{"compound": "AuS₂Cl", "space_group": "No. 20", "system": "[100] axis strained uniaxially by +0.5%", "method": "HSE06+D3", "theoretical energy gap [eV]": 1.72}
{"compound": "SrLi₂SiTe₄", "space_group": "No. 113", "method": "r2SCAN", "remark": "doubtful", "density of states N(E) averaged over approximately E_F ± 0.4 eV [states/eV per atom]": 0.368}
{"compound": "Co₂Cu₃In₅", "space_group": "No. 156", "system": "pressure: 16 GPa", "method": "PBEsol", "remark": "doubtful: the run may have ended in a false, metastable or unconverged electronic or spin state", "density of states N(E) averaged over approximately E_F ± 0.2 eV [states/eV per atom]": 0.567, "spin polarisation in the vicinity of the Fermi level [%]": -12.18, "highest spin magnetic moment among all atomic sites [Bohr magnetons]": 0.855}
{"compound": "ScB3N4", "space_group": "Amm2", "method": "PBEsol", "effective mass of electrons [m_0]": 0.81}
{"compound": "C₁₃H₆F₃I₂N", "space_group": "No. 19", "method": "B1WC", "theoretical energy gap [eV]": 3.38}
{"compound": "Be₃CdZn₃S₇", "space_group": "No. 160", "method": "PET-OMAD-S (machine-learned potential)", "frequency of the lowest Γ-point optical mode (negative values denote imaginary frequencies) [1/cm]": 33.90}
{"compound": "lithium hexafluorotitanate", "space_group": "No. 136", "method": "evGW0@r2SCAN", "theoretical energy gap [eV]": 9.53}
{"compound": "BaHfSb₂O₈", "space_group": "No. 12", "system": "ε_biax = -0.75% in the (001) plane", "method": "LMBJ", "remark": "doubtful", "directionally averaged hole effective mass (harmonic mean) [m_0]": 5.657}